Computed values

Crystal & Space group & Method & Shear modulus [GPa] & Elastic modulus [GPa] \\
\hline
FePd5Pt4Cu2 & P4/mmm & DFT (r2SCAN) & 66 & 179 \\
hexagonal RhB & - & DFT (r2SCAN) & 114 & 304 \\
Hf$_2$ZrSe$_6$ & P$\bar{3}$m1 & r2SCAN+D4 & 22 & 53 \\
Na$_2$HgIn & F$\bar{4}$3m & r2SCAN+rVV10 & 16 & 40 \\
Bi$_3$SbS$_6$ & P2$_1$/m & r2SCAN+rVV10 & 14.6 & 39.3 \\
HgZnGa3As3Se2 & Pmn21 & r2SCAN+rVV10 & 34 & 88 \\
Cs$_2$LiAlAsP & Cmce & r2SCAN+rVV10 & 20 & 47 \\
BCsKRbS$_{5}$Sn & P-1 & r2SCAN+rVV10 & 9 & 24 \\